First-principles data

tetragonal MgPb3O4 (I4mm), (001) biaxial strain, ε = +0.75% | rev-vdW-DF2 | lattice constant a: 5.736 Å | c-axis lattice parameter: 9.482 Å | ρ_calc: 7.558 g/cm^3 | mean nearest-neighbor separation: 2.143 Å | minimum first-shell distance around Pb: 2.348 Å | longest Pb bond length in the first coordination shell: 2.356 Å